{"compound": "molybdenum disulfide (MoS2)", "space_group": "P-6m2, no. 187", "system": "external pressure of 2 GPa", "method": "r²SCAN+rVV10", "me* [mₑ]": 0.61, "observed": "MoS2 (P63/mmc): electron mass = 0.85 m_e (approximate, electron-doped surface layer, density of order 1e13 cm-2, ARPES)"}
{"compound": "hexagonal SrNiO3", "space_group": "P63/mmc", "method": "DFT-PBEsol", "mean atomic volume [Å³ per atom]": 11.7}
{"compound": "SrMgCr2O8 (strontium magnesium chromium oxide)", "space_group": "I-4m2, no. 119", "method": "DFT (r2SCAN)", "remark": "doubtful", "orientationally averaged effective hole mass (harmonic average) [mₑ]": 4.809}
{"compound": "AlPb2NbO6", "space_group": "Amm2", "method": "DFT-PBEsol", "orientationally averaged effective hole mass (harmonic average) [mₑ]": 0.457}
{"compound": "UPt4Au", "space_group": "F-43m", "method": "WC", "net magnetization [μB/atom]": 0.22}
{"compound": "In3Al2P3Sb2", "space_group": "Imm2", "method": "r²SCAN+D3(BJ)", "strong optical absorption onset E_onset at 10 μm⁻¹ [eV]": 2.298, "reflectivity at 589 nm [%]": 34.03, "index of refraction at 589 nm": 3.767, "k at 589 nm": 0.342, "index of refraction at 193 nm": 1.182, "k at 193 nm": 2.357}
{"compound": "Ga2AlAs3 (gallium aluminum arsenide)", "space_group": "I-4m2, no. 119", "system": "+2.4% isotropic strain within the (001) plane", "method": "DFT-PBEsol", "strain energy Es [meV per atom]": 8.444, "average of the two in-plane principal stresses (tension taken as positive) [GPa]": 2.468}
{"compound": "intermetallic VCu8", "space_group": "I4/mmm, no. 139", "method": "DFT (r2SCAN)", "remark": "not the ground state", "mean atomic volume [Å³ per atom]": 11.9}